| formula | symmetry | method | remark | result |
|---|---|---|---|---|
| cubic Ni(NO3)2 | Pa-3, no. 205 | r2SCAN+U+rVV10 | the magnetic order is undecided | magnetization M 0.22 μB per atom |
| orthorhombic Zr7N8 | Cmcm, no. 63 | r²SCAN | - | average volume per atom 12.7 Å³ per atom |
| hexagonal SrCuAs | P6_3/mmc, no. 194 | HSE | - | theoretical VBM–CBM gap 0.53 eV |
| tetragonal CsLaIr4Si4 | P4/nmm, no. 129 | r²SCAN | - | average volume per atom 21.0 Å³ per atom |
| CuP2O6 | P2/c | r2SCAN+U+rVV10 | - | shear modulus G 23 GPa; E 60 GPa |
| rhombohedral TlPrS2 | R-3m, no. 166 | r2SCAN+rVV10 | - | calculated density 6.05 g/cm^3; energy above the convex hull of competing phases -5 meV/atom |
| Au6PbSn | P4/nmm | GGA-PBEsol | - | calculated density 15.87 g/cm^3; energy above the convex hull of competing phases 72 meV/atom; D(E_F) 0.47 per eV per atom |
| cubic Ac4AsSe3 | Pm-3m, no. 221 | r²SCAN | - | surface energy γ of the lowest-energy face in its most stable termination 0.51 J m⁻²; work function ϕ of the energetically favoured termination of the easiest-to-form crystal face 2.06 eV |